{"formula": "tetragonal Mo5CuAl2", "sg": "No. 115", "case": "neutral V_Cu, 32-atom cell", "xc": "r2SCAN meta-GGA", "mean outward shift of the defect site's first shell of neighbours [Å]": -0.013, "largest shift of a host atom [Å]": 0.140}
{"formula": "tetragonal Sc2TiGa9", "sg": "No. 123", "case": "neutral V_Ga (site 1 of 4), 24-atom cell", "xc": "r2SCAN meta-GGA", "mean outward shift of the defect site's first shell of neighbours [Å]": -0.081, "largest shift of a host atom [Å]": 0.160}
{"formula": "NbZn2Ga", "sg": "P4/mmm", "case": "neutral Nb vacancy, 32-atom cell", "xc": "r2SCAN meta-GGA", "mean outward shift of the defect site's first shell of neighbours [Å]": -0.068, "largest shift of a host atom [Å]": 0.069}
{"formula": "tetragonal CrIr2Rh", "sg": "No. 119", "case": "neutral Cr_Ir (site 1 of 2), 32-atom cell", "xc": "DFT (PBEsol)", "remark": "doubtful", "mean outward shift of the defect site's first shell of neighbours [Å]": -0.022, "largest shift of a host atom [Å]": 0.039}
{"formula": "InAl5As6", "sg": "R3", "case": "neutral As vacancy (site 4 of 4), 24-atom cell", "xc": "r2SCAN meta-GGA", "mean outward shift of the defect site's first shell of neighbours [Å]": -0.267, "largest shift of a host atom [Å]": 0.780}
{"formula": "rhombohedral Zr3N4", "sg": "No. 166", "case": "neutral V_Zr (6-fold site), 28-atom cell", "xc": "r2SCAN meta-GGA", "mean outward shift of the defect site's first shell of neighbours [Å]": 0.231, "largest shift of a host atom [Å]": 0.231}
{"formula": "orthorhombic InGaAl2P4", "sg": "No. 38", "case": "neutral V_Al, 32-atom cell", "xc": "r2SCAN meta-GGA", "mean outward shift of the defect site's first shell of neighbours [Å]": -0.540, "largest shift of a host atom [Å]": 2.057}
{"formula": "tetragonal MgAg2GeTe4", "sg": "No. 121", "case": "neutral Mg_Ge, 32-atom cell", "xc": "r2SCAN meta-GGA", "mean outward shift of the defect site's first shell of neighbours [Å]": 0.129, "largest shift of a host atom [Å]": 0.208}
{"formula": "monoclinic HfSn3O8", "sg": "No. 8", "case": "neutral V_O (site 6 of 8), 36-atom cell", "xc": "HSE06 hybrid DFT", "mean outward shift of the defect site's first shell of neighbours [Å]": -0.007, "largest shift of a host atom [Å]": 0.200}
{"formula": "monoclinic YSc4AlN6", "sg": "No. 12", "case": "neutral Al_Sc (site 2 of 2), 36-atom cell", "xc": "r2SCAN meta-GGA", "mean outward shift of the defect site's first shell of neighbours [Å]": -0.064}
{"formula": "Hf4AuS8", "sg": "I-4m2", "case": "neutral Au-on-Hf antisite, 26-atom cell", "xc": "r2SCAN meta-GGA", "mean outward shift of the defect site's first shell of neighbours [Å]": 0.104, "largest shift of a host atom [Å]": 0.491}
{"formula": "orthorhombic W2SSe3", "sg": "No. 25", "case": "neutral V_S, 24-atom cell", "xc": "r2SCAN+D3(BJ)", "mean outward shift of the defect site's first shell of neighbours [Å]": -0.044, "largest shift of a host atom [Å]": 0.070}